First-principles data

Task: estimate the r²SCAN+rVV10 result for the (-201) surface of β (C2/m) Ga2O3 (water chemical potential of -1.0 eV referenced to the isolated H2O molecule at 0 K, most stable termination found) (remark: this method missed its lab check).
Answer: Es 0.81 J m-2

Task: estimate the r²SCAN+rVV10 result for the (210) surface of the antipolar Pbca polymorph of Hf0.5Zr0.5O2 (long axis a, water at μ = -1.0 eV w.r.t. the isolated H2O energy at 0 K, minimum-energy termination found) (remark: this method missed its lab check).
Answer: Es 1.02 J m-2